{"formula": "H/Si(001)-(2×1), H-covered everywhere but the reaction site", "case": "reaction GeH3Cl(g) → GeH3* + Cl* (dissociative adsorption) at neighbouring atoms of two dimers in one row (bare Si and bare Si), 2.36 nm² cell", "xc": "transition-state theory on HSE06-D3(BJ)//r²SCAN+rVV10", "remark": "r2SCAN+rVV10 missed its lab check on barriers", "lg(r/s⁻¹) per free surface site, gas → TS, 1 Torr, 600 °C": 4.3, "lg(r/s⁻¹) per free surface site, gas → TS, 1 Torr, 800 °C": 4.0, "lg(r/s⁻¹) per free surface site, gas → TS, 1 Torr, 1000 °C": 3.8, "log₁₀ of the first-order rate constant for reaction from the adsorbed state, in s⁻¹, at 400 °C": 11.5, "log₁₀ of the first-order rate constant for reaction from the adsorbed state, in s⁻¹, at 600 °C": 11.7, "log₁₀ of the first-order rate constant for reaction from the adsorbed state, in s⁻¹, at 800 °C": 11.9}
{"formula": "SiHCl₃* dissociation into SiCl₃* and H* on Si-terminated TaSi₂(101̄2) with 17.7 preadsorbed Ta atoms per nm²", "case": "1.53 nm² cell", "xc": "harmonic transition-state theory on RPBE//rev-vdW-DF2", "remark": "an adsorbed state may be short-lived; it may split as it lands; the layer has a lower arrangement that the search missed; the surface itself rearranges; the path may rise further; only an estimate, as no saddle converged; may be too fast, as any rise to the separated fragments isn't counted", "200 °C forward rate constant, log10(k/s⁻¹)": 8.4, "300 °C forward rate constant, log10(k/s⁻¹)": 9.1, "400 °C forward rate constant, log10(k/s⁻¹)": 9.6}
{"formula": "ZrO₂ (polar orthorhombic, No. 29) doped with Ca and W on 3.12% and 3.12% of the cation sites respectively", "case": "stress-free, one quasi-random Zr30CaWO64 cell, uniform polarization reversal through the tetragonal structure", "xc": "HSE06 on r²SCAN+rVV10 geometries", "computed energy band gap (at the transition state) [eV]": 4.18}
{"formula": "gas-phase protolysis Ru(MeCp)2 + HCl → Ru(MeCp)Cl + MeCpH", "case": "MeCpH: 1-methylcyclopentadiene", "xc": "PBE0-D3(BJ)//ωB97X-D3(BJ)", "remark": "the same calculation in ωB97M-V missed its lab check on transition metals' reaction enthalpies", "heat of reaction ΔH at 298 K [kJ mol⁻¹]": 190.3}
{"formula": "single As vacancy near where Al₂O₃ meets the In-terminated (001) face of InAs", "case": "2.0 Å into the InAs from interface 1, the upper cation-terminated (001) face of InAs against Al2O3, at a site bonded to 4 In, Fermi level at the VBM of InAs, against grey As", "xc": "HISS", "remark": "one site in one model; includes a wider rearrangement of the stack; the defect moves or rebonds away from this site; a charge may be bound only by the small cell; not checked against measurements", "E_form(q = 0) [eV]": 2.34}
{"formula": "alpha-cristobalite SiO₂ (101) surface carrying 4.9 × 10¹⁴ single silanols/cm²", "case": "band of the C-H stretch of CH2 bonded to C and N (the lower in wavenumber of 2 such; one mode per cell) at the reacting site before the step O-Hf(NEtMe)(OH)2* + H2O → O-Hf(OH)3* + HNEtMe (earlier: Hf(NEtMe)4 binds at O-H and loses NEtMe as HNEtMe, then H2O replaces the grafted group's NEtMe with OH, releasing HNEtMe (twice)), 1.6 nm² cell", "xc": "rev-vdW-DF2", "remark": "such values missed their lab check in r2SCAN+rVV10", "harmonic normal-mode frequency [1/cm]": 2872}
{"formula": "bare Ir(111) surface", "case": "band of the symmetric C-H stretch of CH3 bonded to Si (3 modes per cell) at the reacting site before the step SiMe3* → SiMe2* + Me* (earlier: SiMe3(NMe2) dissociates at its bond to NMe2), 1.0 nm² cell", "xc": "rev-vdW-DF2", "remark": "such values missed their lab check in r2SCAN+rVV10", "intensity-weighted mean harmonic frequency [1/cm]": 2904}
{"formula": "reaction Mo((CH3)3CN)2(N(CH3)2)2* → Mo((CH3)3CN)2(N(CH3)2)* + N(CH3)2* on Si-terminated tetragonal MoSi2(112) precovered with 4.8 CH3 per nm²", "case": "1.65 nm² cell", "xc": "r²SCAN+rVV10//rev-vdW-DF2", "remark": "the same calculation in rev-vdW-DF2 missed its lab check on clean surfaces' barriers; the surface itself rearranges; the layer rearranges into a higher form than its reference, and a lower one may exist", "activation energy from the adsorbed reactant [eV]": 1.46, "transition-state level on the energy profile, with the gas-phase reactant as zero [eV]": 0.80}
{"formula": "monoclinic hafnia", "case": "complex of Ca incorporated on the Hf sublattice and Si incorporated on the Hf sublattice (CaHf–SiHf), charge -1, spin 1/2, about C1 symmetry, nucleus: O with 1 Si at 1.83 Å and 2 Hf at 2.12 Å, 2.48 Å from the atom with the most spin", "xc": "DFT-HSE06", "remark": "this charge is never the stable one", "¹⁷O A-tensor eigenvalue of smallest magnitude [MHz]": 0.25, "¹⁷O principal hyperfine coupling constant (middle by magnitude) [MHz]": 0.34, "¹⁷O HFC principal value Aii (greatest in magnitude) [MHz]": -9.43, "core contribution to the ¹⁷O Fermi contact term [MHz]": 2.46}
{"formula": "hydroxylated wurtzite ZnO(0001), with 5.6 bridging OH per nm²", "case": "reaction O-H* + ZnMe2 → O-ZnMe* + CH4 (first ligand exchange), 1.08 nm² cell", "xc": "rev-vdW-DF2//r²SCAN+rVV10", "remark": "r2SCAN+rVV10 missed its lab check on barriers; a higher saddle may lie on the way; the polar slab has an unscreened field; the saddle covers only a later part of the step; the saddle covers only part of the step", "reverse barrier height with respect to the products in their adsorbed state [eV]": 0.93}
{"formula": "bare InP(110) surface", "case": "C atom (bonded to 3 H and N; one of 8 alike) of intact adsorbed Hf(NMe2)4, coverage 0.68 per nm²", "xc": "HSE06 ΔSCF on r²SCAN+rVV10 geometries", "remark": "not checked against measurements", "C 1s binding-energy shift relative to gas-phase Hf(NMe2)4 (C bonded to 3 H and N), averaged over 8 atoms of this kind [eV]": -0.55}
{"formula": "amorphous In-Ga-Zn-O (In:Ga:Zn = 1:2:1)", "case": "O atom (bonded to 2 Ga and 1 Zn; 3.33 Å from the defect) at interstitial H (charge +1; as a hydroxyl; nearest metals Ga at 2.5 Å, Ga at 2.5 Å, Zn at 2.9 Å, In at 3.0 Å and In at 4.0 Å)", "xc": "LAK on r²SCAN geometries", "remark": "such values missed their lab check; a learned potential made the glass; includes a lasting rearrangement of the glass; the sign means little, as η is near 1", "C_Q(¹⁷O) [MHz]": -4.58}